DFT results

- NaMgVCl6 (P-31c): r²SCAN+U Nv at 300 K 4.3e+20 cm⁻³, VB1–VB2 splitting in the spin channel of the VBM 0.00 eV, magnitude of the VBM offset between spin channels 0.93 eV
- rhombohedral Co10Ge3O16 (R-3m): r²SCAN+U Nv at 300 K 2.2e+20 cm⁻³, VB1–VB2 splitting in the spin channel of the VBM 0.03 eV, magnitude of the VBM offset between spin channels 0.06 eV
- monoclinic Cl8Na2NpSr (P2/m): r²SCAN+rVV10 Nv at 300 K 9.2e+20 cm⁻³, VB1–VB2 splitting in the spin channel of the VBM 0.00 eV, magnitude of the VBM offset between spin channels 0.02 eV
- cubic GdO6Ra2Ta (Fm-3m): DFT (r2SCAN) Nv at 300 K 1.4e+20 cm⁻³, VB1–VB2 splitting in the spin channel of the VBM 0.00 eV, magnitude of the VBM offset between spin channels 0.11 eV